Simulation summary

According to ωB97M(2) with measured sublimation enthalpies, ruthenium deposition via Ru(CO)5(g) → Ru(s) + 5 CO(g) (remark: the same calculation in ωB97M-V missed its lab check) has a ΔHr at 298 K of 2.31 eV.

According to r2SCAN meta-GGA, the (30-34)[1-210] symmetric tilt grain boundary in hcp Zr (remark: not checked against measurements) has a perfect-crystal cleavage energy for the planes of the boundary of 3.50 J m-2.

At the transition-state theory on HSE06-D3(BJ)//r2SCAN+rVV10 level, the reaction MoO2Cl2 → MoO2Cl* + Cl* at a full inhibitor layer of aniline (bound by aniline + OH* → C6H6N* + H2O; 4.3 per nm²), less one molecule per cell, on a-InGaZnO4 (6.9 OH/nm²) (1.16 nm² cell, gas at 10 Pa) (remark: not checked against measurements; one patch of a glass that a learned potential made; the product can fall back, so it assumes a further step that takes 1 s; the slab has a lower form; with estimated vibrations) shows a log10 of net reaction events per site per second at 250 °C, disregarding competing reactions of -6.0, a log10 of net reaction events per site per second at 400 °C, disregarding competing reactions of -7.6 and a log10 of net reaction events per site per second at 550 °C, disregarding competing reactions of -8.5.

At the ωB97M-V//ωB97X-D3(BJ) level, the gas-phase ion-pair formation e⁻ + ZrOCl → ZrO⁺ + Cl⁻ + e⁻ (remark: not checked against measurements) shows an Eth (thermochemical, 0 K) of 7.91 eV.

According to HSE06-D3(BJ)//r2SCAN+rVV10, the reaction O-H* + Ir(MeCp)(chd) → O-Ir(chd)* + MeCpH (first ligand exchange; chd = 1,3-cyclohexadiene) on α-cristobalite SiO2(101) with 4.9 single Si-OH groups per nm² (1.63 nm² cell) (remark: r2SCAN+rVV10 missed its lab check on barriers) has an activation barrier relative to the adsorbed state of 1.75 eV, an ETS − E(separated reactants) of 0.74 eV, a ΔE‡_rev (adsorbed products) of 0.59 eV and an overall barrier height, largest energy difference between any state and a later, higher one, counting desorption of 2.58 eV.

According to r2SCAN+rVV10//rev-vdW-DF2, the reaction Al(C2H5)2Cl* → Al(C2H5)2* + Cl* on Al-terminated Al3Ti(110) (remark: this method puts whole depositions too far uphill) has a reaction energy with each species adsorbed separately of 0.00 eV.

According to harmonic transition-state theory on rev-vdW-DF2, the surface reaction Al(CH2CHCH2)I2_ads → Al(CH2CHCH2)I_ads + I_ads on IrAl(110), Al/Ir termination (remark: this method missed its lab check on barriers) has a base-10 logarithm of the forward reaction rate constant in s⁻¹ at 200 °C of 10.2, a base-10 logarithm of the forward reaction rate constant in s⁻¹ at 300 °C of 10.5, a base-10 logarithm of the forward reaction rate constant in s⁻¹ at 400 °C of 10.7, a base-10 logarithm of the per-site reverse rate constant in s⁻¹ at 300 °C and unit coverages of 10.0 and a log10 of the reactive sticking probability at 300 °C of 0.0.

According to rev-vdW-DF2, *CH3CH(C)NCHCNCCH2 → *CH3CH(C)NCHCNCCH + *H over Ni(111) (remark: not checked against measurements) has a reaction energy with each species adsorbed separately of -0.12 eV.

At the r2SCAN meta-GGA level, polar orthorhombic (Pca21) Hf0.5Zr0.5O2 with Sc on 12.5% of the cation sites and Nb on 12.5% of the cation sites (stress-free, one quasi-random Hf12Zr12Sc4Nb4O64 cell) shows a mean static dielectric constant at fixed strain of 25.7, a static dielectric constant along the long a axis at fixed strain of 22.2, a static dielectric constant along b at fixed strain of 27.8 and a low-frequency dielectric constant along [001], the polar axis, at constant strain of 27.1.

According to RPBE//r2SCAN+rVV10, a full inhibitor layer of bis(dimethylamino)dimethylsilane (bound by SiMe2(NMe2)2 → SiC6H17N2* + ½ H2) on clean Mo(110) (1.54 nm² cell, 2.0 molecules per nm²) (remark: r2SCAN+rVV10 missed its lab check on layers' densities and losses; the full layer is bonded otherwise than a lone molecule) has a mean reaction energy per molecule of 1.23 eV and a re-adsorption reaction energy of the least strongly bound molecule of 1.95 eV.

At the CCSD(T)//ωB97X-D3(BJ) level, gaseous V(SH) (name: (sulfanyl)vanadium) (remark: not checked against measurements) shows a vertical ionization energy of 7.03 eV, an adiabatic ionisation potential (AIP) of 6.99 eV and an adiabatic electron affinity EA_ad of 1.12 eV.

At the r2SCAN+rVV10 level, initially bare Al(111), after adsorbing 14.5 F per nm² (0.83 nm² cell) (remark: a rebuilt layer, which a real surface needn't reach) shows a mean Bader charge of lifted surface Al bonded to 5 F from the added atoms, before modification of 0.01 e, a mean Bader charge on the modified surface, lifted Al bonded to 5 added F of 2.63 e, a pre-modification mean bond distance of intact back bonds to Al for lifted surface Al coordinated by 5 added F of 2.820 Å and a ⟨d_Al–Al⟩ of intact back bonds on the modified surface (lifted surface Al bearing 5 added F) of 2.805 Å.